Calculated properties

Within rev-vdW-DF2//r²SCAN+rVV10, the reaction O-H* + ZrCl4 → O-ZrCl3* + HCl (first ligand exchange) on hydroxylated ZnO (wurtzite) (0001), 5.6 bridging OH/nm^2 (1.08 nm² surface cell) (remark: not checked against measurements; a more strongly bound state lies off this path; the polar slab has an unscreened field) is found to have a reactant adsorption energy (negative if bound) of -3.15 eV.

Within ωB97M-V//r²SCAN+rVV10, the ligand transfer O* + SO2Cl2 → O-SO2Cl* + Cl*, which hands Cl to a top Sc atom (originally bonded to 5 O) on bare bixbyite Sc2O3(111) (1.67 nm² cell) (remark: not checked against measurements) is found to have a reactant adsorption energy before reaction (negative means binding) of -1.03 eV.

The etch step F(g) → F (on its neighbour Si), with the surface's C-Si parted (the first reaction of F• near the C-Si back bond of (*Si)3CF) on 4H-SiC(000-1), with one F on each top C atom (0.98 nm² cell) was studied in r²SCAN+rVV10 (remark: not checked against measurements; on the hexagonally stacked one of this polytype's two terraces), where its reactant adsorption energy before reaction (negative means binding) equals -0.11 eV and its reaction energy from the separated reactants to the product equals -2.35 eV.

Within HSE06-D3(BJ)//r²SCAN+rVV10 with a CCSD(T) cluster correction, the etch step (*O)SiF3 + H2O(g) → *OH + SiF3(OH)(g) (H2O breaking the last Si-O back bond; once the site has reacted with 2 HF) on α-cristobalite SiO2(101) with 4.9 NH2 per nm² (1.63 nm² cell) (remark: not checked against measurements; the surface is metastable, as it has a lower form) is found to have an E<sub>ads</sub> of the reactant (negative if bound) of -0.45 eV, an E(separated products) − E(separated reactants) of 0.59 eV and an E(adsorbed products) − E(separated reactants) of -0.22 eV.

The etch step (*Ge)SiCl3 + Cl(g) → *Ge• + SiCl4(g) (Cl• breaking the last Si-Ge back bond, from the Si side) on H-terminated Ge(111) with one H per top-layer Ge atom (1.25 nm² surface cell) was studied in r²SCAN+rVV10 (remark: not checked against measurements; the gas has taken charge in one state, which semilocal DFT tends to put too low; without the halogen atom's spin-orbit coupling), where its reactant adsorption energy before reaction (negative means binding) equals -0.45 eV.

Within r²SCAN+rVV10, the etch step (*Si)2(*SiCl)SiCl + HCl(g) → (*Si)(*SiCl)SiCl2 + *SiH (HCl breaking the Si-Si back bond; doped with P; P in place of a subsurface Si, two bonds from the site) on Si(100)-(2×1), with one Cl on each dimer atom (1.18 nm² cell) (remark: not checked against measurements; a state is metallic, and so sensitive to the k-mesh) is found to have an E<sub>ads</sub> of the reactant (negative if bound) of -0.13 eV and a reaction energy from separated reactants to product at the most favorable site found of 0.07 eV.

Within rev-vdW-DF2//r²SCAN+rVV10, the reaction PH3(g) → PH2* + H* (dissociative adsorption) at the two atoms of one dimer (bare As and bare As) on bare AlAs(001)-c(4×4)β (the dimer sits at the centre of its block, 1.28 nm² lateral cell) (remark: not checked against measurements) is found to have an E<sub>ads</sub> before reaction (negative = bound) of -0.23 eV.

Within ωB97M-V//r²SCAN+rVV10, the reaction PH2C(CH3)3(g) → PHC(CH3)3* + H* (dissociative adsorption; PHC(CH3)3 goes to the In atom and H to the P atom) at two bonded surface atoms (bare In and bare P) on clean InP(111)A-2×2 (1.80 nm² cell) (remark: not checked against measurements) is found to have a reactant adsorption energy (negative if bound) of -0.84 eV and a reaction energy relative to the separated reactants of -0.74 eV.